DFT results

Mg₂MnSe₃ [Cm, no. 8] by DD-r²SCANH (remark: not the ground state) => calculated widest gap near the Fermi level 3.407 eV, calculated gap between filled and empty levels 3.407 eV, largest spin moment on one atom 4.520 μB
InGaO₃ II, Br dopant on an O site (3-fold site), 1 in 18 by HSE06 => calculated widest gap near the Fermi level 2.252 eV, calculated gap between filled and empty levels 0.000 eV [measured: undoped InGaO3 (β-Ga2O3 type, C2/m): band gap = 3.3 eV (approximate)]
FeSi₂ [Cmce, no. 64], Be dopant on a Si site (site 1 of 2), 6.25% Be by r²SCAN+rVV10 => calculated widest gap near the Fermi level 0.202 eV, calculated gap between filled and empty levels 0.202 eV [measured: undoped FeSi2 (β, Cmce): band gap = 0.85 eV (direct)]
BaCaZnS₃ [Cmcm, no. 63], neutral Ca interstitial, 36-atom cell by HSE06 => calculated widest gap near the Fermi level 2.873 eV, calculated gap between filled and empty levels 0.000 eV
LaGaSe2 [Pm], neutral Se vacancy (next to 2 Ga), 24-atom cell by HSE06 => calculated widest gap near the Fermi level 0.674 eV, calculated gap between filled and empty levels 0.674 eV
ordered Cd₀.₇₅Zn₀.₂₅Se₀.₇₅Te₀.₂₅ [Pmm2, no. 25], neutral Cd monovacancy (site 3 of 3), 32-atom cell by HSE06 (remark: doubtful: the run may have ended in a false, metastable or unconverged electronic or spin state) => calculated widest gap near the Fermi level 1.526 eV, calculated gap between filled and empty levels 0.000 eV, net spin moment of the cell 0.010 μB, largest spin moment on one atom 0.035 μB
ordered MoS₀.₅Te₁.₅ [P-6m2, no. 187] by M05-2X => calculated widest gap near the Fermi level 1.960 eV, calculated gap between filled and empty levels 1.960 eV
WOCl₄ [I4, no. 79], vanadium dopant on a W site, 1 in 5 by MS0 => calculated widest gap near the Fermi level 1.475 eV, calculated gap between filled and empty levels 0.244 eV
Sr₂GeTe₄ [Ama2, no. 40], P dopant on a Te site (site 3 of 3), 1 in 16 by optB88-vdW => calculated widest gap near the Fermi level 0.478 eV, calculated gap between filled and empty levels 0.000 eV
ordered K₁.₅Na₀.₅ZnSn [Pm, no. 6] by HSE06 => calculated widest gap near the Fermi level 0.459 eV, calculated gap between filled and empty levels 0.459 eV
HfWO₅ [Cc, no. 9], Nb dopant on a W site, 1 in 4 by HSE06 => calculated widest gap near the Fermi level 1.920 eV, calculated gap between filled and empty levels 1.868 eV, net spin moment of the cell 1 μB, largest spin moment on one atom 0.677 μB
MgCrGaS₄ [Imma, no. 74], neutral Cr monovacancy, 28-atom cell by DD-r²SCANH (remark: doubtful: the moment doesn't fit the electron count, so bands are partly filled on this k-mesh) => calculated widest gap near the Fermi level 0.351 eV, calculated gap between filled and empty levels 0.000 eV, net spin moment of the cell 11 μB, largest spin moment on one atom 2.938 μB
Cs₂SbSnH [P-1, no. 2] by HSE06 => calculated widest gap near the Fermi level 0.887 eV, calculated gap between filled and empty levels 0.887 eV
HfSnO₄ [I-4m2, no. 119], Nb dopant on a Hf site, 1 in 5 by r²SCAN => calculated widest gap near the Fermi level 3.651 eV, calculated gap between filled and empty levels 0.000 eV
HfO₂ [P4₂/nmc, no. 137], vanadium dopant on a Hf site, 1 in 16 by r²SCAN (remark: doubtful) => calculated widest gap near the Fermi level 2.136 eV [measured: undoped HfO2 (phase not stated): band gap = 5.9 eV]
ordered GaSe₀.₅S₀.₅, Sb dopant on a Se site in a sheet, 1 in 8 by PBEsol => calculated widest gap near the Fermi level 1.569 eV, calculated gap between filled and empty levels 0.168 eV
GeSi₂N₄ [P2₁/m, no. 11] by DD-PBE0 => calculated widest gap near the Fermi level 5.788 eV, calculated gap between filled and empty levels 5.788 eV
ZnS [P3m1, no. 156] by HSE06 => calculated widest gap near the Fermi level 3.416 eV, calculated gap between filled and empty levels 3.416 eV [measured: ZnS (phase not stated): band gap = 3.8 eV (direct)]
LaAlGeO₅ [C2/c, no. 15], N dopant on an O site (3-fold site), 1 in 20 by DD-r²SCANH => calculated widest gap near the Fermi level 4.385 eV, calculated gap between filled and empty levels 4.385 eV, net spin moment of the cell 1 μB, largest spin moment on one atom 0.681 μB
ullmannite-type IrSbSe by HSE06 => calculated widest gap near the Fermi level 1.957 eV, calculated gap between filled and empty levels 1.957 eV
YSeF [Pnma, no. 62], P dopant on a Se site, 1 in 8 by DD-RSH-CAM (remark: doubtful: the moment doesn't fit the electron count, so bands are partly filled on this k-mesh) => calculated widest gap near the Fermi level 2.673 eV, calculated gap between filled and empty levels 0.000 eV, net spin moment of the cell 0.500 μB, largest spin moment on one atom 0.186 μB
CoCrO₄ [C2/c, no. 15] by B1WC => calculated widest gap near the Fermi level 1.401 eV, calculated gap between filled and empty levels 1.401 eV, largest spin moment on one atom 2.630 μB
chalcopyrite CdGeP₂ [I-42d, no. 122], Hf dopant on a Cd site, 1 in 16 by HSE06 => calculated widest gap near the Fermi level 0.916 eV, calculated gap between filled and empty levels 0.496 eV, net spin moment of the cell 2 μB, largest spin moment on one atom 0.597 μB [measured: undoped CdGeP2 (I-42d): band gap = 1.8 eV (0 K)]
Rb4Au2O [C2/m], neutral Rb vacancy (16-fold site), 35-atom cell by HSE06 (remark: doubtful) => calculated widest gap near the Fermi level 0.564 eV